Calculated properties

- amorphous InGaZnO₄ cooled from the melt at 270 K/ps, O atom (neighbours Ga at 1.85 Å (which has 3 O), Zn at 1.94 Å (4 O), In at 2.19 Å (6 O), Zn at 2.34 Å (4 O); 2.92 Å from the defect) at an O vacancy (charge +1; the missing O was bonded to 2 Ga and 1 Zn; nearest metals Ga at 1.8 Å, Ga at 2.0 Å, Zn at 2.5 Å, Zn at 3.1 Å and In at 3.3 Å): r²SCAN (remark: not checked against measurements; a learned potential made the glass; this form is never the stable one in HSE06) Fermi contact coupling A_iso of ¹⁷O -24.4 MHz, ¹⁷O hyperfine principal value (smallest in magnitude) -16.9 MHz, principal value of A(¹⁷O) with the second-largest magnitude -17.0 MHz, ¹⁷O hyperfine tensor eigenvalue of greatest magnitude -39.2 MHz
- SiO₂(101) surface (α-cristobalite) bearing 4.9 OH/nm² as single silanols, reaction O-Sn(NMe2)3* + OH → O-Sn(NMe2)2(OH)* + NMe2 (ligand's substitution by a radical; following O-H* + Sn(NMe2)4 → O-Sn(NMe2)3* + HNMe2; the grafted Sn is bonded to one O of the surface), 1.63 nm² surface cell: r²SCAN+rVV10 (remark: the saddle may be that of another motion) net charge of the reacting Sn atom from Bader analysis of the transition state 2.31 e, net charge of the reacting N atom from Bader analysis of the transition state -0.86 e, net charge of the reacting O atom from Bader analysis of the transition state -1.20 e